Calculated properties

When Hf1 Pt1 S1 Te5 Zr1 in #8 is calculated with r2SCAN+rVV10, the mixing energy relative to HfZrPtS6 and HfZrPtTe6 in the Cm structure is 40.36 meV atom⁻¹.

When Hf1 Pt1 S2 Te4 Zr1 in #8 is calculated with LAK (remark: doubtful: it includes the strain energy of another functional's geometry), the mixing energy relative to HfZrPtS6 and HfZrPtTe6 in the Cm structure is 131.0 meV atom⁻¹.